crystal & symmetry & functional & remark & formation energy referenced to the Cmcm phases of YPd and SrPd [meV atom⁻¹] \\
\hline
SrYPd2 & Pm & revTPSS & doubtful: it includes the strain energy of another functional's geometry & 63.43 \\